When TaAlSe3S (C2/m) is calculated with SevenNet-0 (machine-learned potential) (remark: doubtful: it includes the strain energy of another functional's geometry), the energy of mixing from AlTaS4 and AlTaSe4 in the P2/m structure is 7.164 meV/atom.
When TaAlSe2S2 (P-1) is calculated with HSE06+D3(BJ) (remark: doubtful: it includes the strain energy of another functional's geometry), the energy of mixing from AlTaS4 and AlTaSe4 in the P2/m structure is 5.313 meV/atom.